First-principles data

Within MACE-MPA-0 (machine-learned potential), Sn at the Ga position in tetragonal Hf2Zn2Ga [P4/mbm] (on 1 of 6 sublattice sites) is found to have a substitutional energy of 0.17 eV.
Within r²SCAN, a (100)-oriented surface of tetragonal MoPt3 [I4/mmm] (5.8 Å thick film) is found to have a N(E) within ~0.2 eV of E_F of 1.094 states/eV per atom.
Within GGA-PBEsol, a (100)-oriented surface of monoclinic Ag4ZnIn2 [C2/m] (17.4 Å thick film) is found to have a surface energy γ of 0.81 J/m2.
A neutral Sc antisite on the Au site (next to 5 Au, 3 Sc and 2 Zr) in monoclinic ScZr2Au6 [C2/m] (27-atom cell, chemical potentials of the pure elements) was studied in HSE (remark: doubtful: it includes the strain energy of another functional's geometry), where its formation enthalpy equals 1.15 eV.
Within B1WC, rhombohedral Ag3Bi3ZrS8 [R-3m] is found to have a calculated energy band gap of 1.50 eV.
Within WC, the (010) surface of TiMo [Pmmn] (4.7 Å film) (remark: doubtful: it includes the strain energy of another functional's geometry) is found to have a surface energy γ of 2.81 J/m2.
Within r²SCAN, a neutral In vacancy (10-fold site) in tetragonal NiIn5 [I4/mcm] (24-atom supercell) is found to have an average outward movement of the atoms coordinating the defect site of -0.185 Å and a greatest distance moved by any host atom of 0.270 Å.
Within GGA-PBEsol, tetragonal Cs2VCl4Br2 [I4/mmm] is found to have an isotropic aggregate V_S of 1.234 km/s and an elastic Debye temperature θ_D of 131.8 K.